{"formula": "gaseous PH2(NCO)⁻", "case": "doublet, in loosely held pieces, anion of: (isocyanato)phosphine", "xc": "ωB97X-D3(BJ)", "minimum P-H distance [Å]": 1.416, "P–N distance [Å]": 2.603}